[DFT-HSE06] BaRb4Si3O9 (space group No. 40): calculated least direct gap = 5.88 eV, calculated band gap with spin-orbit coupling = 5.88 eV
[DFT-r2SCAN] Sc12Ni6Pt intermetallic (space group No. 204): elastic constant (C11) = 118 GPa, elastic constant (C12) = 73.4 GPa, elastic constant (C44) = 23.1 GPa